Simulation summary

According to DFT-PBE, neutral Li_i in gray tin (elemental tin) (32-atom supercell) has an average DOS within approximately ±0.4 eV of the Fermi level of 0.137 states/eV per atom.
At the HSE06+D3(BJ) level, the (11-20) facet of InGaAl2P4 (R3m) (7.9 Å thick) shows an ionization energy of 6.0 eV.